Simulation summary

crystal  space group  system  method  remark  formation energy [eV]
Al2Se3  I4_1md, No. 109  neutral v_{Al} center, 30-atom host supercell, Al-rich regime  HSE06  doubtful: it includes the strain energy of another functional's geometry  3.93
Zr5C2N3  I4/mmm  neutral N vacancy (site 2 of 2), 50-atom cell, from the pure elements  BEEF-vdW  doubtful: it includes the strain energy of another functional's geometry  3.00
SnIrRuTi  I-4m2, No. 119  neutral Ru_{Sn} center, supercell size: 32 atoms, reference: pure elements  PBEsol  -  1.26
Sc2Sr2BaO6  I4/mmm, No. 139  neutral Sc_{Sr} center, supercell size: 33 atoms, reference: pure elements  r2SCAN+D3(BJ)-ATM  -  0.91
CdSr2O3  Imm2, No. 44  neutral Cd_{i} center, supercell size: 30 atoms, reference: pure elements  HSE06  doubtful: it includes the strain energy of another functional's geometry  4.03
Ge5Si3  P-4m2, No. 115  neutral v_{Si} center (next to 2 Ge and 2 Si), 32-atom host supercell, Ge-rich regime  BEEF-vdW  doubtful: it includes the strain energy of another functional's geometry  2.60
CaK3HP2O8  C2/m, No. 12  neutral He_{i} center, supercell size: 30 atoms, reference: pure elements  HSE06  -  0.33
Zn7SSe6  Imm2  neutral Zn vacancy (site 4 of 4), 28-atom cell, from the pure elements  PBEsol  -  3.18
NbHf2VO8  Cmm2, No. 35  neutral Va_{Hf} center (site 2 of 2), supercell size: 24 atoms, reference: pure elements  PBEsol  doubtful  7.09
Al3AuZr2  R-3m, No. 166  neutral v_{Au} center, supercell size: 48 atoms, reference: pure elements  HSE06  doubtful: it includes the strain energy of another functional's geometry  2.98
Zn6S5Se  C222, No. 21  neutral O_{i} center, supercell size: 24 atoms, reference: pure elements  HSE06  -  0.41
WNb2Se2Te4  P3m1, No. 156  neutral W_{Te} center (site 4 of 4), supercell size: 36 atoms, reference: pure elements  rVV10  -  3.09
NbGaBa2O6  P4/mmm, No. 123  neutral Nb_{Ga} center, supercell size: 40 atoms, reference: pure elements  PBEsol  -  -2.74
HgMnSe2  P6_3/mmc, No. 194  neutral v_{Mn} center, supercell size: 32 atoms, reference: pure elements  r2SCAN+rVV10  -  3.94
AlGaIn2Sb4  Pm, No. 6  neutral v_{Al} center (site 2 of 2), supercell size: 32 atoms, reference: pure elements  r2SCAN  doubtful  2.60
In3Ga5Se4S4  P1  neutral Se vacancy (site 1 of 4), 32-atom cell, from the pure elements  rMS-RPBEl  doubtful: it includes the strain energy of another functional's geometry  1.63
Ir4Mg8Sr  I4/mmm, No. 139  neutral B_{i} center, supercell size: 52 atoms, reference: pure elements  MACE-MPA-0 (machine-learned potential)  doubtful: the cells may differ in a second way, such as a distortion that only some of them made, so their differences needn't come from the stated change  0.04
Ru6CaP4  P-6m2, No. 187  neutral v_{Ru} center (11-fold site), supercell size: 33 atoms, reference: pure elements  HSE06  doubtful: it includes the strain energy of another functional's geometry  2.24
InBaTeO6  P312, No. 149  neutral Ba_{i} center, supercell size: 27 atoms, reference: pure elements  LDA  doubtful: it includes the strain energy of another functional's geometry  -7.53
VPd2Zn  P4/mmm  neutral Zn vacancy, 32-atom cell, from the pure elements  PBEsol  -  1.67
Ti8N4O  P-4m2, No. 115  neutral N_{i} center, supercell size: 26 atoms, reference: pure elements  TM  doubtful: it includes the strain energy of another functional's geometry  -3.53
KCs3Cl4  Cmmm, No. 65  neutral v_{K} center, supercell size: 32 atoms, reference: pure elements  LDA  -  5.90
MoTi4C4N  R-3m, No. 166  neutral H_{i} center, supercell size: 40 atoms, reference: pure elements  HSE06  doubtful: it includes the strain energy of another functional's geometry  1.13
Mo14VHf  Cmmm, No. 65  neutral Va_{Mo} center (site 6 of 6), supercell size: 32 atoms, reference: pure elements  PBEsol  -  3.20